DFT results

formula  space group  case  method  niobium Bader net charge at the nearest site to the fault plane [e]  dNN(Nb), site closest to fault plane [Å]  Q_Bader(Nb), far from the fault [e]  nearest-neighbor distance of Nb far from the fault [Å]  ΔV_rel at a site remote from the fault plane [Å^3]
TiSi2 (titanium disilicide)  Fddd, No. 70  Nb substituting for Ti at the (001) stacking fault, fault vector 1/4[110], cell axes ordered b < a < c  r²SCAN  0.85  2.585  0.85  2.581  1.6